TaN [P-62m], Na migration by the interstitial mechanism | RPBE on r²SCAN geometries (remark: not checked against measurements; may not be converged with the cell's size) | solution energy at the highest saddle point, relative to bulk Na: 10.99 eV